Calculated properties

Calculations on the reaction Si-O + HCl → Si-Cl + H-O of one molecule with one Si-O bond in organosilicate glass (SiCOH) with two methyl groups to three Si (modelled as Si27C18O45H54) (at one 1.63 Å bond picked for a low transition state, with the attacked Si bonded to 3 O and 1 C, and the leaving O to 2 Si at an angle of 140° to the bond) with rev-vdW-DF2 on r2SCAN+rVV10 geometries (remark: the same calculation in r2SCAN+rVV10 missed its lab check on reaction energies; the glass is a bond-switching model) yield a reaction energy relative to the gas-phase molecule and the pristine glass (negative = exothermic) of -0.21 eV. With harmonic transition-state theory on r2SCAN+rVV10//rev-vdW-DF2, we obtain for the reaction CH3NH* → CH3* + NH* on Si/Ti-terminated C54-TiSi2(131) (axes a < b < c) (remark: the same calculation in rev-vdW-DF2 missed its lab check on barriers) a 200 °C forward rate constant, log10(k/s⁻¹) of 0.7, a 300 °C forward rate constant, log10(k/s⁻¹) of 2.9, a 400 °C forward rate constant, log10(k/s⁻¹) of 4.4 and a log10(k_rev/s⁻¹) at 300 °C, per site at unit coverages of -7.0. Calculations on As on Ga's site in wurtzite GaN (space group P63mc) (charge 0, atom: N with 4 Ga at 1.87 to 2.21 Å, 2.7 Å from the defect) with DFT-r2SCAN yield a net Bader charge on N in the ground state of -1.61 e and a defect-induced change in the Bader charge on nitrogen of 0.00 e. Calculations on a (001)-oriented ferroelectric KNbO3 film (P4mm) sandwiched between short-circuited VN(001) electrodes (17 cation planes thick, ending in KO, rock-salt VN strained to fit the film, abrupt single-domain model, polarity named as it started, planes counted from the interface that the polarization points away from) with r2SCAN+rVV10 (remark: not checked against measurements; the film lost most of its polarization as it relaxed) yield an average cation Bader charge in cation layer 1 of 0.81 e, an average cation Bader charge in cation layer 2 of 2.72 e, an average cation Bader charge in cation layer 3 of 0.83 e, an average cation Bader charge in cation layer 4 of 2.80 e, an average cation Bader charge in cation layer 5 of 0.83 e and an average cation Bader charge in cation layer 6 of 2.82 e. Calculations on Al(CH2CHCH2)(C2H5)2* → Al(CH2CHCH2)(C2H5)* + C2H5* on Al/Rh-terminated RhAl(110) with harmonic transition-state theory on RPBE//rev-vdW-DF2 yield a 200 °C forward rate constant, log10(k/s⁻¹) of 12.9, a 300 °C forward rate constant, log10(k/s⁻¹) of 13.1, a 400 °C forward rate constant, log10(k/s⁻¹) of 13.1 and a log₁₀ of the surface reaction probability per collision from the gas phase at 300 °C of -2.1. With HSE06 (partly with r2SCAN force constants) + T-matrix and Boltzmann transport, we obtain for a Pt-for-In substitution in indium gallium zinc oxide (space group #160) (ordered model, charge +1, no free-carrier scattering, 1e20 defects/cm³, averaged over directions) (remark: the same calculation in r2SCAN missed its lab check on dopants that give free carriers; the defect's scattering is probably a little low; the real, disordered material conducts heat much less well) a thermal conductivity (lattice part, 200 K) of 38.6 W/mK, a thermal conductivity (lattice part, 400 K) of 16.6 W/mK and a thermal conductivity (lattice part, 600 K) of 10.6 W/mK. Calculations on boron-doped wurtzite GaN (8.33% of cation sites) ((0001) film at -1% biaxial strain, one quasi-random Ga44B4N48 cell) with r2SCAN+rVV10 yield a volume per cation of 21.21 Å^3, a c/a axial ratio of 1.654, an average internal parameter u of 0.3747 and a σ_∥ (mean in-plane stress, tensile positive) of -5.0 GPa. With PBE0-D3(BJ)//ωB97X-D3(BJ), we obtain for the gas-phase dissociative electron attachment e⁻ + ZnEt(tBu) → Zn(tBu)⁻ + C2H5 (remark: not checked against measurements) a reaction threshold energy from thermochemistry at 0 K of 1.72 eV.